AlMo [I4_1/amd] / PBEsol / calculated E_gap: 0.0 eV